Computed values

formula	case	method	remark	calculated bandgap of the thin slab with surface states in the adsorbed-product configuration [eV]
α-cristobalite SiO2 (101) slab, OCH3 coverage 4.9 nm⁻²	etch step (*O)3Si(OCH3) + HF(g) → (*O)2SiF(OCH3) + *OH (HF breaking the Si-O back bond), 1.63 nm² surface cell	HSE06-D3(BJ)//r2SCAN+rVV10	the product has a lower form	6.84